{"formula": "hexagonal Pd6 Si4 Tm1", "sg": "P6̄m2", "xc": "DFT-r2SCAN", "D_calc [g/cm³]": 9.15, "decomposition energy ΔEd (compound minus competing phases) [meV per atom]": 11, "total DOS at the Fermi energy [per eV per atom]": 0.35}
{"formula": "hexagonal Ir1 Ru5", "sg": "P6̄2m", "xc": "DFT-r2SCAN", "D_calc [g/cm³]": 14.20, "decomposition energy ΔEd (compound minus competing phases) [meV per atom]": 0, "atomisation energy per atom [eV atom⁻¹]": 6.46, "total DOS at the Fermi energy [per eV per atom]": 0.72}
{"formula": "SmTh3N4", "sg": "Pm-3m", "xc": "DFT-r2SCAN", "D_calc [g/cm³]": 11.03, "decomposition energy ΔEd (compound minus competing phases) [meV per atom]": 4, "total DOS at the Fermi energy [per eV per atom]": 0.34}
{"formula": "Sr6MgHf(BO3)6", "sg": "R-3", "xc": "DFT-r2SCAN", "D_calc [g/cm³]": 4.61, "decomposition energy ΔEd (compound minus competing phases) [meV per atom]": 16, "atomisation energy per atom [eV atom⁻¹]": 6.45}
{"formula": "rhombohedral B2 S6 Sr3", "sg": "R3̄c", "xc": "DFT-r2SCAN", "D_calc [g/cm³]": 3.04, "decomposition energy ΔEd (compound minus competing phases) [meV per atom]": 16, "atomisation energy per atom [eV atom⁻¹]": 4.81}
{"formula": "orthorhombic Co1 La6 Pb2", "sg": "Amm2", "xc": "DFT-r2SCAN", "D_calc [g/cm³]": 7.56, "decomposition energy ΔEd (compound minus competing phases) [meV per atom]": 50, "atomisation energy per atom [eV atom⁻¹]": 4.20, "total DOS at the Fermi energy [per eV per atom]": 0.66}
{"formula": "hexagonal Nb4 Ni1 Se8", "sg": "P6₃/mmc", "xc": "DFT-r2SCAN", "D_calc [g/cm³]": 6.65, "decomposition energy ΔEd (compound minus competing phases) [meV per atom]": -11, "atomisation energy per atom [eV atom⁻¹]": 4.85, "total DOS at the Fermi energy [per eV per atom]": 0.32}
{"formula": "rhombohedral Hf1 N4 Ti3", "sg": "R3̄m", "xc": "DFT-r2SCAN", "D_calc [g/cm³]": 7.82, "atomisation energy per atom [eV atom⁻¹]": 6.85, "total DOS at the Fermi energy [per eV per atom]": 0.392}
{"formula": "tetragonal Pt1 Se1", "sg": "P4₂/m", "xc": "r2SCAN+rVV10", "D_calc [g/cm³]": 11.61, "atomisation energy per atom [eV atom⁻¹]": 4.77}
{"formula": "Ti8Hg4CN3", "sg": "P-3m1", "xc": "DFT-r2SCAN", "D_calc [g/cm³]": 8.99, "decomposition energy ΔEd (compound minus competing phases) [meV per atom]": 1, "atomisation energy per atom [eV atom⁻¹]": 4.85, "total DOS at the Fermi energy [per eV per atom]": 0.47}
{"formula": "cubic Os4 Zr11", "sg": "Fm3̄m", "xc": "DFT-r2SCAN", "D_calc [g/cm³]": 9.58, "decomposition energy ΔEd (compound minus competing phases) [meV per atom]": 6, "atomisation energy per atom [eV atom⁻¹]": 6.67, "total DOS at the Fermi energy [per eV per atom]": 0.80}
{"formula": "SrCuBi", "sg": "P63/mmc", "xc": "r2SCAN+rVV10", "D_calc [g/cm³]": 7.34, "decomposition energy ΔEd (compound minus competing phases) [meV per atom]": 40, "atomisation energy per atom [eV atom⁻¹]": 3.51, "total DOS at the Fermi energy [per eV per atom]": 0.01}
{"formula": "rhombohedral N2 Nb3", "sg": "R3̄c", "xc": "DFT-r2SCAN", "D_calc [g/cm³]": 8.19, "decomposition energy ΔEd (compound minus competing phases) [meV per atom]": 33, "atomisation energy per atom [eV atom⁻¹]": 6.89, "total DOS at the Fermi energy [per eV per atom]": 0.51}
{"formula": "triclinic As1 Se2 Te1", "sg": "P1", "xc": "r2SCAN+rVV10", "D_calc [g/cm³]": 4.70, "decomposition energy ΔEd (compound minus competing phases) [meV per atom]": 67, "atomisation energy per atom [eV atom⁻¹]": 2.77}
{"formula": "tetragonal Heusler Rh₂FeSn", "xc": "DFT-r2SCAN", "D_calc [g/cm³]": 10.56, "decomposition energy ΔEd (compound minus competing phases) [meV per atom]": -19, "total DOS at the Fermi energy [per eV per atom]": 0.26}
{"formula": "orthorhombic As1 O2", "sg": "Pnma", "xc": "r2SCAN+rVV10", "D_calc [g/cm³]": 4.24, "decomposition energy ΔEd (compound minus competing phases) [meV per atom]": 41, "atomisation energy per atom [eV atom⁻¹]": 4.16}